Task: estimate the HSE06 result for a H_i center in As2Hf2IrRh [Pm].
Answer: transition level ε(+/0) measured from the VBM 0.56 eV and transition level ε(+/0) measured down from the CBM 0.00 eV